Simulation summary

r2SCAN+rVV10 run on non-crystalline Al–B–Si–O (21.2 at.% Al, 9.6 at.% B, 7.7 at.% Si and 61.5 at.% O) (remark: a learned potential made the glass) finished: density = 2.616 g/cm³, Young's modulus = 87.495 GPa, mean coordination of the cations = 4.055, mean bond length = 1.685 Å, formation energy = -2.962 eV/atom